Calculated properties

According to DFT (PBEsol), Sc4SbTe2Se (space group I4/mmm) has a ΔEf of -1.22 eV per atom.
According to DFT (PBEsol), Hf3GeSn2 (space group P3m1) has a ΔEf of 0.42 eV per atom.
At the SCAN level, Al2O7W2 (space group C2/m) (remark: doubtful: it includes the strain energy of another functional's geometry) shows a ΔEf of -2.16 eV per atom.
According to r2SCAN meta-GGA, CuGaIrZn (space group I-4m2) has a ΔEf of -0.27 eV per atom.
At the HSE06 hybrid DFT level, Hf2Nb3Te4 (space group Cm) (remark: doubtful: it includes the strain energy of another functional's geometry) shows a ΔEf of -0.66 eV per atom.
According to OFR2, Ta2RuPt (space group Cmmm) (remark: doubtful: it includes the strain energy of another functional's geometry) has a ΔEf of -0.48 eV per atom.
At the revTPSS level, BaGaBO4 (space group Pnma) (remark: doubtful: it includes the strain energy of another functional's geometry) shows a ΔEf of -2.44 eV per atom.
According to PET-OMat-S (machine-learned potential), Nb3V (space group Cmcm) has a ΔEf of 0.05 eV per atom.
At the LAK level, AgCuSe2 (space group P21/c) (remark: doubtful: it includes the strain energy of another functional's geometry) shows a ΔEf of -0.11 eV per atom.
According to GAM, Fe6GaGe (space group P4/mmm) has a ΔEf of -0.19 eV per atom.
At the SG4 level, CdCu2Se2SiTe2 (space group Fmm2) shows a ΔEf of -0.21 eV per atom.
According to DFT (PBEsol), SrNiSn2Ge (space group I4mm) has a ΔEf of -0.51 eV per atom.
According to TPSS, AlO4P (space group P21) (remark: doubtful: it includes the strain energy of another functional's geometry) has a ΔEf of -2.69 eV per atom. When AlO4P (phase not stated) is measured, the formation enthalpy is -1733.8 kJ/mol (single crystal, 298 K).
According to DFT (PBEsol), MnCo3Al2Ga2 (space group P4/mmm) (P4/mmm order with 8% unlike pairs) has a ΔEf of -0.41 eV per atom.
According to vdW-DF3-opt2, AsAu5Ba2Sb2 (space group P-4m2) (remark: doubtful: it includes the strain energy of another functional's geometry) has a ΔEf of -0.49 eV per atom.
According to vdW-DF2, BaO4SnSr (space group Cmcm) (remark: doubtful: it includes the strain energy of another functional's geometry) has a ΔEf of -2.64 eV per atom.